*Mo(CH2CHCH2)4 → *Mo(CH2CHCH2)3(CH2CHCH) + *H on CH2CHCH2*-precovered Mo(110), 2.9 CH2CHCH2* nm⁻², in-plane cell area 1.75 nm² by r2SCAN+rVV10//rev-vdW-DF2 (remark: the same calculation in rev-vdW-DF2 missed its lab check on clean surfaces' barriers; the layer rearranges into a higher form than its reference, and a lower one may exist; the search may have missed a lower arrangement of the layer; a lower path may have been missed) -> energy barrier for the surface reaction from the adsorbed initial state 0.72 eV
*CFO → *CF + *O over Ir(100) by rev-vdW-DF2 (remark: this method missed its lab check) -> energy barrier for the surface reaction from the adsorbed initial state 0.75 eV